DFT results

formula  symmetry  system  theory  theoretical energy gap [eV]  expt.
trirutile Bi2MgO6  -  +1% (001) biaxial strain  r²SCANh  0.77  unstrained Bi2MgO6 (trirutile, P42/mnm): band gap = 1.61 eV
CaMn2Rb2Te4  C2/m  -  r2SCAN  1.92  -
CN3Nb3Ti  P3m1  ε_[11-20] = -3.6%, uniaxial  LDA  0.00  -
C14H8Se2  P21/c  under biaxial strain of +2% in the (100) plane, other dimensions fixed  B3PW91  3.62  -
BrI3InSc  P1  same cell size and shape as AuScBrI3  r²SCAN+rVV10  1.39  -
ordered Ca0.5Sr0.5ZrO3  I-42m  P = 4 GPa  HSE06  5.44  -
anti-Ruddlesden–Popper Bi2Ca4O  -  -  LDA  0.73  -
CHf2N3Zr2  P3m1  P = 4.5 GPa  r²SCAN+rVV10  0.00  -